We ran HSE06 on the point defect Sc_La in hexagonal La₂O₃ (charge -1, spin 1/2, about Cs symmetry, nucleus: La with 7 O at 2.32 to 2.75 Å, 3.98 Å from the atom with the most spin, mean of 2 alike) (remark: hardly checked against measurements for such a metal; the cell is far too small for this state; the orbital term is left out, and may be large; the isotropic part lacks core polarization) and found that its isotropic ¹³⁹La hyperfine coupling a is 17.6 MHz and its axial ¹³⁹La hyperfine coupling b (A∥ = a + 2b) is -0.32 MHz.